DFT results

AlCl3-adsorbed hydroxylated m-ZrO2 (-111) surface, 4.5 bridging OH groups/nm², associative (non-dissociative) adsorption at 0.75 nm⁻² by HSE06-D3//r2SCAN+rVV10 (remark: not checked against measurements; counts from the monomer, though the vapour can be largely dimers; a bond of the surface opens) => E$_{ad}$ (negative values indicate attraction to the surface) -4.07 eV
gas-phase formation of Ir(CH$_3$)(CO)$_3$ and Al(CH$_2$CHCH$_2$)(CH$_3$)$_2$ from Ir(CH$_2$CHCH$_2$)(CO)$_3$ and Al(CH$_3$)$_3$ via ligand exchange by transition-state theory with Eckart tunneling on PBE0-D3(BJ)//ωB97X-D3(BJ) (remark: not checked against measurements; part of the path wasn't followed, so the barrier may be higher; a lower saddle may exist) => log10 k$_{HPL}$ at 100 °C (k in cm³/molecule/s) -23.3, log10 k$_{HPL}$ at 200 °C (k in cm³/molecule/s) -21.6, log10 k$_{HPL}$ at 300 °C (k in cm³/molecule/s) -20.5, log10 k$_{HPL}$ at 400 °C (k in cm³/molecule/s) -19.7
the gas-phase reaction Hf(iBu)(NMe2)3 → Hf(NMe2)3 + iBu by ωB97M(2)//PBE0-D3(BJ) (remark: not checked against measurements) => DH_298 (bond dissociation enthalpy) 325.5 kJ mol⁻¹
3C-SiC in F-43m, interstitial As, charge +1, 2 unpaired electrons, no free-carrier scattering, 1e20 defects/cm³ by HSE06 (partly with r2SCAN force constants) + T-matrix and Boltzmann transport (remark: the same calculation in r2SCAN missed its lab check on dopants that give free carriers; the defect's scattering is probably a little low; leaves out scattering by the defect's spin or reorientation; may not be converged in the phonon mesh; rough, as a distortion around the defect is nearly unstable) => thermal conductivity (lattice part, 200 K) 190 W m-1 K-1, thermal conductivity (lattice part, 400 K) 126 W m-1 K-1, thermal conductivity (lattice part, 600 K) 96.6 W m-1 K-1
gaseous Zr(NH2)4, name: tetraamidozirconium by binary-encounter-Bethe (BEB) theory on Hartree-Fock orbitals with an ωB97M-V threshold (remark: not checked against measurements; Hartree-Fock's electronic state may differ from DFT's) => 10 eV total electron ionisation (EI) cross-section 0.306 Å², 12 eV total electron ionisation (EI) cross-section 1.22 Å², 15 eV total electron ionisation (EI) cross-section 2.86 Å², 20 eV total electron ionisation (EI) cross-section 6.06 Å², 30 eV total electron ionisation (EI) cross-section 10.5 Å², 50 eV total electron ionisation (EI) cross-section 14.2 Å²
H-covered Si(001)-2×1, with one Ge atom just under the site, reaction Ge2H6(g) + H* → GeH3* + GeH4(g) (exchange with a surface group; the molecule's Ge atom gives one of its own H atoms to the leaving group, and takes the surface's) at a surface Si atom, 2.36 nm² cell by RPBE//r2SCAN+rVV10 (remark: not checked against measurements; the saddle covers only part of the step) => energy barrier measured from the adsorbed state 1.31 eV, E$_{TS}$ relative to separated reactants 1.69 eV, reverse reaction barrier relative to the adsorbed product state 1.57 eV, energetic span δE, max(E$_j$ − E$_i$) with state j after state i, desorption included 1.69 eV
model native oxide of Mo: a-MoO$_3$, 4.1 OH nm⁻², reaction [C6H5N]H* + Hf(NMe2)4 → [C6H5N]Hf(NMe2)3* + HNMe2 (Hf(NMe2)4 = tetrakis(dimethylamido)hafnium) at a full inhibitor layer of aniline (bound by aniline + OH* → C6H6N* + H2O; 2.7 per nm²), less one molecule per cell,, slab cell with a surface area of 1.46 nm² by optB88-vdW//r2SCAN+rVV10 (remark: not checked against measurements; one patch of a glass that a learned potential made) => adsorbed-product state energy with respect to the isolated reactants -1.73 eV, reaction energy from the separated reactants to the separated products -0.94 eV
Ag adsorbed on free-standing monolayer 1T-SnS$_2$ by HSE (remark: depends on the cell's size; not checked against measurements) => binding energy of the free neutral atom to the sheet (positive if bound) 1.19 eV